Computed values

the decomposition of CH3OH* into CH2OH* and H* over Ru(0001) with MeCp preadsorbed at 1.9 × 10¹⁴ cm⁻² (1.59 nm² cell) was studied in r2SCAN+rVV10//rev-vdW-DF2 (remark: the same calculation in rev-vdW-DF2 missed its lab check on clean surfaces' barriers; any barrier to entering the layer is left out), where its energy of the activated complex relative to the reactant in the gas phase equals -0.09 eV.

Within r2SCAN+rVV10//rev-vdW-DF2, the reaction AlCl3* → AlCl2* + Cl* on Al-terminated RuAl(100) precovered with 2.5 acac per nm² (1.61 nm² cell, acac: acetylacetonate) (remark: the same calculation in rev-vdW-DF2 missed its lab check on clean surfaces' barriers; the saddle has no imaginary mode on a rigid slab; any barrier to entering the layer is left out) is found to have an energy of the activated complex relative to the reactant in the gas phase of -2.22 eV.

the dissociation of adsorbed SiBr2Cl2 into adsorbed SiBrCl2 and adsorbed Br on the Si-terminated (021) surface of ZrSi2 (c < a < b setting) was studied in RPBE//rev-vdW-DF2 (remark: DFT didn't follow the whole path), where its energy of the activated complex relative to the reactant in the gas phase equals 0.86 eV.

the reaction Ir(CH2CHCHCH2)(Cp)* → Ir(CH2CHCCH2)(Cp)* + H* on Ir(211) precovered with 7.7 NH per nm² (1.82 nm² cell) was studied in optB88-vdW//rev-vdW-DF2 (remark: the same calculation in rev-vdW-DF2 missed its lab check on clean surfaces' barriers; the barrier may be too high, as the path starts above the reactants' lowest state; any barrier to entering the layer is left out), where its energy of the activated complex relative to the reactant in the gas phase equals -0.82 eV.